| crystal | symmetry | case | theory | remark | total magnetization of the cell [Bohr magnetons] | largest on-site spin moment [Bohr magnetons] |
|---|---|---|---|---|---|---|
| In3GaAl3N7 | R3m | neutral native indium interstitial, 42 atoms per supercell | GGA-PBEsol | doubtful | 0.223 | 0.017 |